Simulation summary

Be2SnPbPAs3 (P1) by optB88-vdW (remark: doubtful: it includes the strain energy of another functional's geometry) => alloy formation enthalpy from the C2 parent compounds Be2Sn2PAs3 and Be2Pb2PAs3 1.569 meV/atom